Simulation summary

| compound | case | functional | remark | result |
|---|---|---|---|---|
| surface obtained by adsorbing 10.0 HF per nm² on bare a-HfO<sub>2</sub> | reaction HF(g) → HF(surface, split or whole), cell area 1.20 nm² | HSE06//r2SCAN+rVV10 | not checked against measurements; a rebuilt layer, which a real surface needn't reach; one patch of a glass that a learned potential made | mean reaction energy (from zero up to this coverage) -1.33 eV; mean reaction energy (from 7.5 per nm² up to this coverage) -0.90 eV |
| a free-standing (110) film of 8 cation layers cut from polar orthorhombic (Pca21) ZrO2 | polar axis c, bare | one-shot HSE06 on r2SCAN+rVV10 orbitals and geometries | not checked against measurements; the k-mesh can miss a band edge | electron affinity (from the bulk band edge, mean of both faces) 1.24 eV |
| formation of SiCl<sub>3</sub> and CH<sub>4</sub> from SiHCl<sub>3</sub> and CH<sub>3</sub> via gas-phase abstraction | - | ωB97M-V//ωB97X-D3(BJ) | - | Eckart tunneling factor at the highest transition state (100 °C) 1.8; Eckart tunneling factor at the highest transition state (200 °C) 1.5; Eckart tunneling factor at the highest transition state (300 °C) 1.3; Eckart tunneling factor at the highest transition state (400 °C) 1.2 |
| RuCpEt(CO)2 adsorbed on amorphous SiO2 with 4.1 F per nm² | molecular adsorption, coverage 0.69 nm⁻² | r2SCAN+rVV10 | not checked against measurements; one small patch, and a learned potential made the glass; the surface is metastable, as it has a lower form | adsorption energy (negative if bound) -0.81 eV |
| gaseous AlCl(OEt) | name: chloro(ethoxo)aluminium | ωB97X-D3(BJ) | - | Al-Cl distance 2.116 Å; Al-O distance 1.684 Å; Cl-Al-O angle 118 degrees |
| amorphous Al<sub>2</sub>SiO<sub>5</sub> network | one He atom, at rest in the lowest-energy site of one cell, centered 2.96 Å from the nearest atom of the pristine glass, shortest contact He–O 2.97 Å | r2SCAN+rVV10 | a learned potential made the glass | Bader charge of He -0.01 e; largest displacement of an atom of the glass 0.01 Å; strain energy of the glass 0.00 eV |
| clean (100)-oriented tungsten surface | one impact of a neutral 15 eV He atom, 0° off-normal, 0 K slab, initial line of flight 0.93 Å from W in the top layer and 1.44 Å from W at z = 1.5 Å, depth z positive into the slab from the outermost host atom | r2SCAN molecular dynamics | one trajectory, not a mean | distance from the projectile to its nearest atom (at 16.4 fs) 1.74 Å; distance from the projectile to its nearest atom (at 19.4 fs) 1.36 Å; distance from the projectile to its nearest atom (at 32.8 fs) 1.43 Å; distance from the projectile to its nearest atom (at 40.3 fs) 1.21 Å; distance from the projectile to its nearest atom (at 49.6 fs) 1.74 Å; distance from the projectile to its nearest atom (at 60.2 fs) 3.45 Å |
| the reaction cyclo[CH(SiCl2)CHCHCHCH]* → (Cp)* + SiCl2* on ZrSi2(021) | - | non-spin-polarized r2SCAN+rVV10//rev-vdW-DF2 | the same calculation in rev-vdW-DF2 missed its lab check; these minima needn't be the lowest | forward barrier from the local minimum just before the transition state 0.007 eV; reverse barrier from the local minimum just after the transition state 0.296 eV |